formula, symmetry, theory, magnetic moment [μB/atom]
K2 Li1 O24 Si8 Ti4, P-1, DFT-r2SCAN, 0.00
Cu24 Ge7 Sb1, Imm2, DFT-r2SCAN, 0.00
Al8 Re5, I4/m, DFT-r2SCAN, 0.00
Mo6NiZn3N2, P21, DFT-r2SCAN, 0.00
Ba1 Be4 N12 Sr9 Ti2, P4/nmm, DFT-r2SCAN, 0.00
Ti1 W1, Pm-3m, DFT-r2SCAN, 0.00
Cs1 S6 Ta1 Ti2, P-6c2, DFT-r2SCAN, 0.00
N2 Te1 Th2, I4/mmm, DFT-r2SCAN, 0.00
trisodium orthoborate, P2_1/c, DFT-r2SCAN, 0.00
F1 Nb7 S12, Cm, r2SCAN+rVV10, 0.00
Ru9Rh6PdAu8, P31m, DFT-r2SCAN, 0.00
ZrIrAl5, P4/mmm, DFT-r2SCAN, 0.00
La8 O24 Ru4 Sc1 Ti3, P-1, DFT-r2SCAN, 0.03
Bi2 Hf2 Na1 Ta4, I4/mmm, DFT-r2SCAN, 0.00
Al1 Cu2 Ga1 O4, P2/c, DFT-HSE06, 0.00
Fe2Pd5Pt2, Cm, DFT-r2SCAN, 1.03